pristine surface of amorphous Al₂O₃, surface O atom (bonded to 2 Al, and to B of the adsorbate; 0.2 Å above the adsorbate-free surface's top heavy atom; one of 2 alike) beside reacted BCl3 (split into BCl2 (on Al and O) and Cl (on Al)), adsorption density 0.90 nm⁻² | r²SCAN ΔSCF on r²SCAN+rVV10 geometries (remark: its lab check passed, but had no case like this; one small patch, and a learned potential made the glass; other products may be lower) | O 1s binding energy (referenced to the vacuum level of the adsorbate-free surface, calibrated to one measured line) 538.09 eV | O 1s binding energy shift relative to the substrate peak 1.22 eV | O 1s CLS in the initial-state approximation, relative to the substrate peak 0.97 eV | O 1s final-state shift vs. the substrate line 0.25 eV
monoclinic Hf₀.₅Zr₀.₅O₂ (P21/c) alloyed with Ti at 12.5% of the metal sites, on a (111) polar-phase template at -2% epitaxial strain, in its own energetically favored orientation, one Hf₁₄Zr₁₄Ti₄O₆₄ quasirandom configuration | r2SCAN (remark: not checked against measurements; the monoclinic phase is strongly distorted) | ΔE relative to the polar Pca2_1 film -24.9 meV per formula unit
fluorinated anatase TiO2(101), with 5.2 terminal F and 5.2 bridging F per nm², after adsorbing 6.9 HF per nm², 1.16 nm² slab cell | r²SCAN+rVV10 (remark: a rebuilt layer, which a real surface needn't reach) | ⟨q_Bader⟩ before modification, lifted surface Ti bonded to 3 added F 2.42 e | mean Bader charge of lifted surface Ti bonded to 3 F from the added atoms, after modification 2.48 e | mean length of the intact back bonds to F, O before the modification (lifted surface Ti bonded to 3 F of the added atoms) 1.979 Å | mean length of the intact back bonds to F, O after the modification (lifted surface Ti bonded to 3 F of the added atoms) 2.146 Å
amorphous indium zinc oxide with an atomic In:Zn ratio of 5:1, O atom (bonded to 2 In and 2 Zn; 2.97 Å from the defect) at interstitial H (charge -1; as H on metal; nearest metals Zn at 1.7 Å, In at 2.0 Å, Zn at 2.5 Å, Zn at 3.2 Å and In at 3.3 Å) | r2SCAN (remark: such values missed their lab check; a learned potential made the glass; usually not the lowest form at this charge) | NQCC C_Q for ¹⁷O 1.03 MHz | quadrupole asymmetry parameter η 0.53
stack of 6 MoS₂ monolayers in AbA BcB CaC BcB CaC AbA order, sites labeled bottom to top, uppercase for anions and lowercase for cations | rev-vdW-DF2 (remark: not checked against measurements) | VBM energy with the top-side vacuum level set to zero -5.599 eV | E_CBM w.r.t. the vacuum above the top surface -4.687 eV
Ge₄SeS₃ [P-1], iodine-on-selenium substitution (ISe), ordered alloy | HSE06 (remark: this method missed its lab check) | maximum stable charge state, q_max 1 e | lowest charge state that is stable -1 e
Pd2Si [P-62m], Ru migration by the vacancy mechanism, on Pd's site, paired with a vacancy of Pd | r2SCAN (remark: not checked against measurements) | solute–vacancy binding energy (positive = attractive) 0.10 eV
V_O + F near the interface of o-Hf₀.₅Zr₀.₅O₂(100) on amorphous Al₂O₃, distance from interface 1 into the amorphous Al₂O₃: 0.0 Å | r2SCAN (remark: one site in one model; shallow levels aren't counted) | stable charge across the gap of orthorhombic Hf0.5Zr0.5O2 1 e
amorphous indium gallium oxide with an atomic In:Ga ratio of 3:1, O atom (neighbours Ga at 1.91 Å (which has 4 O), In at 2.21 Å (6 O), In at 2.21 Å (5 O), In at 2.25 Å (5 O)), defect-free, melt-quenched sample 8 | HSE06 ΔSCF on r²SCAN geometries (remark: not checked against measurements; a learned potential made the glass) | O 1s core-level binding energy shift relative to the O average in the defect-free film 0.62 eV
the aqueous cleavage of the Si-N bond of Si(OH)3-NHSiH3 (a cluster model of silicon nitride) by acid hydrolysis with H3O⁺, no further explicit waters, etchant at 1 mol/L, associative path | r²SCAN-D4/SMD//B3LYP-D4 (remark: this method missed its lab check; no saddle was found, so a constrained structure stands in for it; with so few waters the separated reactants lie too high, so the etchant seems too reactive) | Gibbs free energy change at 25 °C from the separated reactants to transition state 1 (Si-O bond-forming step) -25.7 kJ mol⁻¹
Li-doped ZnSe (F-43m, 6.25% of Zn sites substituted, 1.4×10²¹ cm⁻³), non-SOC calculation, ordered array of neutral impurities, host at its undoped r2SCAN lattice constants | r2SCAN (remark: the same calculation in HSE06 missed its lab check) | computed ΔE_g (undoped host, same hole density, jellium background) 0.037 eV | absorption-edge upshift ΔE (undoped host + jellium, same hole concentration p) 0.463 eV | optical effective mass of the undoped host with the same number of holes in a jellium background 0.724 m_0 | unscreened ħω_p (undoped host, same hole concentration in jellium) 1.62 eV
hafnium zirconate [Pc], sulfur-on-oxygen substitution (SO), polar orthorhombic phase, Hf and Zr in alternate (001) planes, charge +1, spin 1/2, on the O site with 2 Hf and 1 Zr at a mean 2.11 Å, about C1 symmetry, nucleus: O with 2 Hf at 2.15 to 2.25 Å and 2 Zr at 2.18 to 2.23 Å, 2.88 Å from the atom with the most spin | PBEsol on HSE06 geometries (remark: this charge is never the stable one) | isotropic hyperfine parameter a for ¹⁷O -4.59 MHz | anisotropic ¹⁷O hyperfine coupling constant b (A∥ = a + 2b) -3.18 MHz | eQV_zz/h at the ¹⁷O nucleus -1.56 MHz | Voronoi spin population of the atom 0.020 electrons
monoclinic hafnium dioxide [P2₁/c], defect pair of a silicon-on-hafnium substitution and a tungsten-on-hafnium substitution (SiHf–WHf), charge -1, spin 1/2, about C1 symmetry, nucleus: O with 2 Hf at 2.03 to 2.09 Å and 1 W at 2.09 Å, 2.09 Å from the atom with the most spin | HSE06 (remark: may be spin-contaminated) | local p-channel spin population (PAW-sphere projection) 0.021 electrons
an O vacancy with 2 Al in place of 2 Hf beside it near the interface of amorphous HfO2 on amorphous InGaZnO4, 0.0 Å into the amorphous HfO2 from interface 1 | HSE06 (remark: one site in one model; a metastable level; the defect moves or rebonds away from this site; involves a charge at which the stack's own anions bond to each other; an unsure charge correction; this method missed its lab check) | (+2/+1) charge transition level above the VBM of amorphous InGaZnO₄ 1.56 eV
elemental silicon, defect pair of bismuth at a substitutional site and indium at a substitutional site (BiSi–InSi), charge 0, atom: Bi with 3 Si at 2.60 Å and 1 In at 2.79 Å, part of the defect | PBEsol ΔSCF on r²SCAN geometries (remark: such values missed their lab check, which had only other elements; one k-point can split like atoms by about 0.3 eV; the frozen core may make Bi's shifts too large) | Bi 4f XPS chemical shift vs. Bi on the Si site (q = +1) -0.62 eV
the reaction Ti(NH3)CpCl3* → Ti(HCl)(NH2)CpCl2* on N/Ti-terminated TiN(100) | harmonic transition-state theory on rev-vdW-DF2 (remark: this method missed its lab check on barriers; the path's real top is probably higher; probably too high; only an estimate, as no saddle converged) | log10 of the reverse rate constant in s⁻¹ at 300 °C -0.8
dimerized Si₀.₅Ge₀.₅(100)-(2×1) with all dimer atoms singly capped by hydrogen, etch step (*GeH)(*Si)2SiH + H2O2(g) → (*Si)2SiH(OH) + *GeH(OH) (H2O2 breaking the Si-Ge dimer bond), 1.22 nm² surface cell, reaction at Si breaking its 2.46 Å bond, initial-state bond distances 1.49 Å (H), 2.35 Å (Si), 2.36 Å (Si) and 2.46 Å (Ge) | r²SCAN+rVV10 (remark: one random arrangement of the alloy) | bond length d_Si–O in the product for the bond formed in the reaction 1.63 angstrom | bond length d_Ge–O in the product for the bond formed in the reaction 1.83 angstrom
germanium [Fd-3m], ordered Zn-for-Ge substitution (1 per 16 Ge sites), neutral Ge₁₅Zn supercell, space group F-43m, uniaxial tension along [111], all other stress components relaxed | r2SCAN | relative change in volume ΔV/V_0 under 1% tensile strain 0.6 % | relative change in volume ΔV/V_0 under 2.5% tensile strain 1.3 % | relative change in volume ΔV/V_0 under 5% tensile strain 2.7 % | relative change in volume ΔV/V_0 under 7.5% tensile strain 4.3 % | relative change in volume ΔV/V_0 under 10% tensile strain 6.0 % | relative change in volume ΔV/V_0 under 12.5% tensile strain 7.9 %
monoclinic zirconium oxide, defect pair of a tantalum-on-zirconium substitution and a vacancy on the oxygen sublattice (TaZr–VO), charge 0, spin 1/2, on the O site with 4 Zr at a mean 2.21 Å, about C1 symmetry, nucleus: Zr with 7 O at 2.04 to 2.27 Å, 3.58 Å from the atom with the most spin | DD-PBE0 on HSE06 geometries (remark: hardly checked against measurements for such a metal; the isotropic part is numerically unsure by about 3 MHz; the isotropic part lacks core polarization) | ⁹¹Zr isotropic hyperfine coupling constant -5.42 MHz
atomic Br adsorbed on Mo(321) precovered with 7.2 Br per nm², 1.11 nm² cell | rev-vdW-DF2 | shortest Br–Mo bond length between adsorbate and surface 2.58 angstrom
MoO₂(OH)Cl + H₂O → MoO₂(OH)₂ + HCl (gas-phase protonolysis) | transition-state theory with Eckart tunneling on ωB97M-V//ωB97X-D3(BJ) (remark: this method missed its lab check on rates) | log₁₀[k_∞(100 °C)/(cm³ molec⁻¹ s⁻¹)] -20.0 | log₁₀[k_∞(200 °C)/(cm³ molec⁻¹ s⁻¹)] -18.7 | log₁₀[k_∞(300 °C)/(cm³ molec⁻¹ s⁻¹)] -17.8 | log₁₀[k_∞(400 °C)/(cm³ molec⁻¹ s⁻¹)] -17.1
reaction cyclo[CCHCHCHCH]* → cyclo[CCCHCHCH]* + H* on Al-terminated D023-ZrAl₃(110) | RPBE//rev-vdW-DF2 (remark: not checked against measurements) | energy change of the surface reaction, each species adsorbed on its own 0.32 eV
the aqueous cleavage of the Ge-O bond of Ge(OGeH3)(OH)2-OGeH3 (a cluster model of GeO2) by OH⁻, 3 further explicit waters, etchant at 1 mol/L, associative path | ωB97M-V/C-PCM//B3LYP-D4 (remark: this method missed its lab check; the change with temperature is unreliable) | base-10 logarithm of the per-bond Eyring rate in s⁻¹ at 80 °C and an etchant concentration of 1 mol L⁻¹ 7.2
titanium trialuminide [I4/mmm], solute Nb atoms, chemical-potential range limited by precipitation of the pure elements or by vacancies forming spontaneously, without other compounds as competing phases | PBEsol on r²SCAN geometries (remark: the same calculation in r2SCAN missed its lab check; this route is in doubt) | equilibrium activation energy Q for diffusion via Al vacancies in the Ti-rich limit, measured from its lowest-energy site 3.17 eV | equilibrium activation energy for diffusion by the Al vacancy mechanism, relative to its most stable site (Al-rich limit) 5.87 eV
a 3-atom Bi cluster on bare β-Si3N4(0001), unreacted with the surface | rev-vdW-DF2 (remark: the same calculation in r2SCAN+rVV10 missed its lab check; the surface is metastable, as it has a lower form) | energy change on going from the flat-lying to the heaped or upright form 2.57 eV
vanadium mononitride [Fm-3m], stretched along [110], otherwise unconstrained | r2SCAN (remark: in r2SCAN the structure is unstable, or nearly so, even before it's strained) | lateral strain ε_lat parallel to [001] at 45% axial extension -8.0 % | lateral strain ε_lat parallel to [001] at 47.5% axial extension -8.3 %
S-adsorbed ZrN(100) (θ = 19.1 S/nm², initially adsorbate-free surface), 0.84 nm² slab cell | r²SCAN+rVV10 (remark: a rebuilt layer, which a real surface needn't reach; the slab may be too thin) | mean QTAIM (Bader) atomic charge in the starting surface, surface N subsequently bonded to 1 added S -1.94 e | mean Bader charge of surface N bonded to 1 added S, after modification -1.61 e | d_bb(N–Zr), mean over intact back bonds, before modification, surface N bonded to 1 added S 2.310 angstrom | final mean length of surviving N–Zr back bonds at surface N coordinated by 1 added S 2.247 angstrom
amorphous phase of In-Ga-Zn-O with 2:1:3 cation stoichiometry, O atom (bonded to 2 In and 2 Zn; 2.66 Å from the defect) at an O vacancy holding one H (charge -1; as H on metal; the missing O was bonded to 2 In and 2 Zn; nearest metals Zn at 1.8 Å, Zn at 1.9 Å, In at 2.4 Å, In at 3.1 Å and Zn at 3.5 Å) | LAK on r²SCAN geometries (remark: such values missed their lab check; a learned potential made the glass; the structure isn't a minimum in HSE06; it may ionize in a larger cell; metals trap two of the electrons, and in HSE06 such forms are almost never as stable as charge +1) | NQCC C_Q for ¹⁷O -1.58 MHz
gaseous Ru(cod)(CO)2, name: dicarbonyl(1,5-cyclooctadiene)ruthenium | G0W0@ωB97X-D3(BJ)//ωB97X-D3(BJ) (remark: not checked against measurements) | ionization energy of occupied level 13, counted from the highest, degenerate levels grouped 14.7 eV | ionization energy of occupied level 14, counted from the highest, degenerate levels grouped 14.8 eV | ionization energy of occupied level 15, counted from the highest, degenerate levels grouped 15.0 eV | ionization energy of occupied level 16, counted from the highest, degenerate levels grouped 15.2 eV | ionization energy of occupied level 17, counted from the highest, degenerate levels grouped 15.6 eV | ionization energy of occupied level 18, counted from the highest, degenerate levels grouped 15.7 eV
amorphous InGaZnO4 with 6.9 OH per nm², band of the Ga-O stretch of OH bonded to Ga (mixed with the rock of CH3 bonded to Ga; the higher in wavenumber of 2 such; one mode per cell) at the reacting site before the step O-GaMe2* + H2O → O-GaMe(OH)* + CH4 (earlier: GaMe3 binds at O-H and loses Me as CH4), 1.2 nm² cell | PBEsol (remark: such values missed their lab check in r2SCAN+rVV10; one small patch, and a learned potential made the glass; noisy force constants) | harmonic frequency ω 675 1/cm
unsaturated Ge bond with Ge_2Si back-bonds near the SiO₂/Si₀.₂₅Ge₀.₇₅(001) interface, Si₀.₂₅Ge₀.₇₅ being strain-free, 0.5 Å into the Si0.25Ge0.75 from interface 2, total charge 0, reaction: Ge• + HCl → Ge-Cl + H | HSE06 (remark: one path at one site in one model; a route with other bond changes is lower; not checked against measurements) | forward activation energy 1.31 eV | backward barrier 0.11 eV
hawleyite (cadmium(II) sulfide), rhenium-on-cadmium substitution (ReCd) | HSE06 | E_ZPL (electron capture, initial charge +2) 1.09 eV | lattice reorganization energy λ (e⁻ capture, initial q = +2) 0.32 eV | average phonon energy for electron capture in charge state +2 30 meV | lower bound to the Huang-Rhys S factor for electron capture at a centre in charge state +2 10.6 | classical barrier for electron capture by multiphonon emission at a center of charge +2 0.47 eV | peak photon energy emitted if electron capture by the +2 charge state is radiative 0.77 eV